r2SCAN gives Ag2BeSnS4 (I-42m, #121) (T = 300 K) an a-axis κ_ph within one 100 nm crystallite of 1.1 W/m·K, a κ_L along b in a single 100 nm grain of 1.1 W/m·K and a phonon thermal conductivity in the c direction inside one 100 nm grain of 0.55 W/m·K.
r2SCAN gives Ca3InP3 (Pnma, #62) (T = 600 K) an a-axis κ_ph within one 100 nm crystallite of 0.81 W/m·K, a κ_L along b in a single 100 nm grain of 1.4 W/m·K and a phonon thermal conductivity in the c direction inside one 100 nm grain of 0.90 W/m·K.
r2SCAN+rVV10 gives Cd2ZnSe3 (Imm2) (at 300 K) an a-axis κ_ph within one 100 nm crystallite of 3.0 W/m·K, a κ_L along b in a single 100 nm grain of 2.3 W/m·K and a phonon thermal conductivity in the c direction inside one 100 nm grain of 2.4 W/m·K.
r2SCAN predicts that ThFeAsN (P4/nmm, #129) (T = 300 K) has an a-axis κ_ph within one 100 nm crystallite of 12 W/m·K, a κ_L along b in a single 100 nm grain of 12 W/m·K and a phonon thermal conductivity in the c direction inside one 100 nm grain of 1.5 W/m·K.
r2SCAN predicts that Y2Pd2O5 (P4_2/m, #84) (T = 300 K) has an a-axis κ_ph within one 100 nm crystallite of 4.1 W/m·K, a κ_L along b in a single 100 nm grain of 4.1 W/m·K and a phonon thermal conductivity in the c direction inside one 100 nm grain of 5.9 W/m·K.
r2SCAN predicts that Bi2MgS4 (C2/m, #12) (T = 300 K) has an a-axis κ_ph within one 100 nm crystallite of 1.3 W/m·K, a κ_L along b in a single 100 nm grain of 3.0 W/m·K and a phonon thermal conductivity in the c direction inside one 100 nm grain of 0.63 W/m·K.
r2SCAN gives Nd4Cu2O7 (C2/m, #12) (T = 300 K) an a-axis κ_ph within one 100 nm crystallite of 1.5 W/m·K, a κ_L along b in a single 100 nm grain of 3.3 W/m·K and a phonon thermal conductivity in the c direction inside one 100 nm grain of 2.6 W/m·K.
r2SCAN predicts that Ga2(HPO3)3 (P63/m) (at 600 K) has an a-axis κ_ph within one 100 nm crystallite of 0.93 W/m·K, a κ_L along b in a single 100 nm grain of 0.93 W/m·K and a phonon thermal conductivity in the c direction inside one 100 nm grain of 2.4 W/m·K.
r2SCAN gives Er2OS2 (P21/c) (at 600 K) an a-axis κ_ph within one 100 nm crystallite of 1.4 W/m·K, a κ_L along b in a single 100 nm grain of 1.8 W/m·K and a phonon thermal conductivity in the c direction inside one 100 nm grain of 1.6 W/m·K.
r2SCAN+U predicts that YTiSi2O7 (C2, #5) (T = 300 K) has an a-axis κ_ph within one 100 nm crystallite of 5.7 W/m·K, a κ_L along b in a single 100 nm grain of 3.7 W/m·K and a phonon thermal conductivity in the c direction inside one 100 nm grain of 4.8 W/m·K.
r2SCAN predicts that BaGaPO (P3m1, #156) (T = 300 K) has an a-axis κ_ph within one 100 nm crystallite of 4.1 W/m·K, a κ_L along b in a single 100 nm grain of 4.1 W/m·K and a phonon thermal conductivity in the c direction inside one 100 nm grain of 2.1 W/m·K.
r2SCAN+rVV10 gives Ba3Mg2As4 (C2/m, #12) (T = 600 K) an a-axis κ_ph within one 100 nm crystallite of 0.80 W/m·K, a κ_L along b in a single 100 nm grain of 1.3 W/m·K and a phonon thermal conductivity in the c direction inside one 100 nm grain of 0.71 W/m·K.
r2SCAN+rVV10 gives GeS (P21/m) (at 600 K) an a-axis κ_ph within one 100 nm crystallite of 1.4 W/m·K, a κ_L along b in a single 100 nm grain of 3.3 W/m·K and a phonon thermal conductivity in the c direction inside one 100 nm grain of 0.82 W/m·K.
r2SCAN predicts that TbWB4 (Pbam, #55) (T = 300 K) has an a-axis κ_ph within one 100 nm crystallite of 15 W/m·K, a κ_L along b in a single 100 nm grain of 11 W/m·K and a phonon thermal conductivity in the c direction inside one 100 nm grain of 14 W/m·K.
r2SCAN predicts that ZnIn2SnP4 (I-42m, #121) (T = 600 K) has an a-axis κ_ph within one 100 nm crystallite of 6.5 W/m·K, a κ_L along b in a single 100 nm grain of 6.5 W/m·K and a phonon thermal conductivity in the c direction inside one 100 nm grain of 6.0 W/m·K.
r2SCAN gives CuScZrSe4 (Imma, #74) (T = 300 K) an a-axis κ_ph within one 100 nm crystallite of 2.4 W/m·K, a κ_L along b in a single 100 nm grain of 2.2 W/m·K and a phonon thermal conductivity in the c direction inside one 100 nm grain of 2.0 W/m·K.
r2SCAN gives CaMgGe2O6 (C2/c) (at 600 K) an a-axis κ_ph within one 100 nm crystallite of 1.9 W/m·K, a κ_L along b in a single 100 nm grain of 1.6 W/m·K and a phonon thermal conductivity in the c direction inside one 100 nm grain of 2.6 W/m·K.
r2SCAN gives Ba2Cu2US5 (C2/m) (at 300 K) an a-axis κ_ph within one 100 nm crystallite of 1.2 W/m·K, a κ_L along b in a single 100 nm grain of 2.3 W/m·K and a phonon thermal conductivity in the c direction inside one 100 nm grain of 1.3 W/m·K.
r2SCAN gives Y3O2F5 (Pnma, #62) (T = 300 K) an a-axis κ_ph within one 100 nm crystallite of 3.2 W/m·K, a κ_L along b in a single 100 nm grain of 1.7 W/m·K and a phonon thermal conductivity in the c direction inside one 100 nm grain of 2.4 W/m·K.
r2SCAN+U gives SrV2F6 (P-31m) (at 300 K) an a-axis κ_ph within one 100 nm crystallite of 2.9 W/m·K, a κ_L along b in a single 100 nm grain of 2.9 W/m·K and a phonon thermal conductivity in the c direction inside one 100 nm grain of 3.1 W/m·K.
r2SCAN gives Pt2AuS4 (P2/m, #10) (T = 300 K) an a-axis κ_ph within one 100 nm crystallite of 1.5 W/m·K, a κ_L along b in a single 100 nm grain of 1.3 W/m·K and a phonon thermal conductivity in the c direction inside one 100 nm grain of 1.1 W/m·K.
r2SCAN+U predicts that Fe5O8 (C2/m) (at 300 K) has an a-axis κ_ph within one 100 nm crystallite of 3.3 W/m·K, a κ_L along b in a single 100 nm grain of 5.0 W/m·K and a phonon thermal conductivity in the c direction inside one 100 nm grain of 5.4 W/m·K.
r2SCAN gives YbBO3 (R-3c, #167) (T = 300 K) an a-axis κ_ph within one 100 nm crystallite of 3.8 W/m·K, a κ_L along b in a single 100 nm grain of 3.8 W/m·K and a phonon thermal conductivity in the c direction inside one 100 nm grain of 4.0 W/m·K.
r2SCAN predicts that InAsO3 (R3m, #160) (T = 300 K) has an a-axis κ_ph within one 100 nm crystallite of 4.6 W/m·K, a κ_L along b in a single 100 nm grain of 4.6 W/m·K and a phonon thermal conductivity in the c direction inside one 100 nm grain of 2.8 W/m·K.
r2SCAN+rVV10 gives SrP (P-62m, #189) (T = 300 K) an a-axis κ_ph within one 100 nm crystallite of 3.4 W/m·K, a κ_L along b in a single 100 nm grain of 3.4 W/m·K and a phonon thermal conductivity in the c direction inside one 100 nm grain of 3.8 W/m·K.
r2SCAN+rVV10 predicts that LaGaTe2 (P2_1/m, #11) (T = 300 K) has an a-axis κ_ph within one 100 nm crystallite of 0.77 W/m·K, a κ_L along b in a single 100 nm grain of 0.75 W/m·K and a phonon thermal conductivity in the c direction inside one 100 nm grain of 0.79 W/m·K.
r2SCAN+rVV10 gives KZnSb (P63/mmc) (at 300 K) an a-axis κ_ph within one 100 nm crystallite of 2.9 W/m·K, a κ_L along b in a single 100 nm grain of 2.9 W/m·K and a phonon thermal conductivity in the c direction inside one 100 nm grain of 0.67 W/m·K.
r2SCAN gives MgGa2SiN4 (I-42m, #121) (T = 600 K) an a-axis κ_ph within one 100 nm crystallite of 18 W/m·K, a κ_L along b in a single 100 nm grain of 18 W/m·K and a phonon thermal conductivity in the c direction inside one 100 nm grain of 15 W/m·K.
r2SCAN+rVV10 predicts that β-HfNBr (R-3m) (at 600 K) has an a-axis κ_ph within one 100 nm crystallite of 7.2 W/m·K, a κ_L along b in a single 100 nm grain of 7.2 W/m·K and a phonon thermal conductivity in the c direction inside one 100 nm grain of 0.45 W/m·K.
r2SCAN+U predicts that MnSn(BO3)2 (R-3, #148) (T = 600 K) has an a-axis κ_ph within one 100 nm crystallite of 4.7 W/m·K, a κ_L along b in a single 100 nm grain of 4.7 W/m·K and a phonon thermal conductivity in the c direction inside one 100 nm grain of 2.8 W/m·K.
r2SCAN gives Sr3Al3TaSi2O14 (P321) (at 600 K) an a-axis κ_ph within one 100 nm crystallite of 1.5 W/m·K, a κ_L along b in a single 100 nm grain of 1.5 W/m·K and a phonon thermal conductivity in the c direction inside one 100 nm grain of 1.9 W/m·K.
r2SCAN+rVV10 gives CaLa2Te4 (I-42d, #122) (T = 600 K) an a-axis κ_ph within one 100 nm crystallite of 0.53 W/m·K, a κ_L along b in a single 100 nm grain of 0.53 W/m·K and a phonon thermal conductivity in the c direction inside one 100 nm grain of 0.56 W/m·K.